r2SCAN predicts that Sr2CaPd2 (R-3) has a mean ε2 of the transitions between bands from 800 to 2500 nm of 31.0, a mean absorption of a small sphere in water from 700 to 1350 nm of 7.6 μm² per μm³ and a mean absorption of a small sphere in water from 400 to 700 nm of 31.2 μm² per μm³.